First-principles data

Ag₂MnSO₆ in R3, No. 146 was studied in PBE0-1/3, where its highest spin moment of any atom equals 3.024 μB and its median of the energy distribution of optical transitions equals 9.208 eV.
Pt2PdMn3 in P3m1 (spins ferromagnetic) was studied in DFT (PBEsol), where its formation enthalpy equals 0.06 eV per atom.
Within HSE06 hybrid DFT, Rb₂HfClBr₅ in I4mm, No. 107 is found to have a theoretical energy band gap of 4.42 eV.
C₁₄H₄I₆N₄ in P1̄, No. 2 was studied in PET-MAD-S 1.6+D3(BJ) (machine-learned potential), where its lowest zone-center optical phonon frequency (negative if imaginary) equals 27.15 1/cm.
Within MACE-MPA-0 (machine-learned potential), Cd₄Se₃Te in Cm, No. 8 (+2.4% biaxial strain in the (100) plane, other dimensions held) is found to have a ΔE vs. the undeformed cell of 9.632 meV/atom and a ⟨σ∥⟩ (tension positive) of 1.921 GPa.
Within rev-vdW-DF2, NbMo₃SSe₇ in Pm, No. 6 is found to have a N(E) within ~0.4 eV of EF of 0.380 states/eV per atom.
Within DFT (PBEsol), Hf4Ru3Zn in P4/mmm (at 8 GPa) is found to have a theoretical energy band gap of 0.00 eV.
Within MACE-MPA-0 (machine-learned potential), SrAg₃Ga in I4mm, No. 107 (remark: doubtful: it relaxed to a cell whose proportions differ from the given one's by over 8%) is found to have a formation enthalpy of -0.25 eV per atom.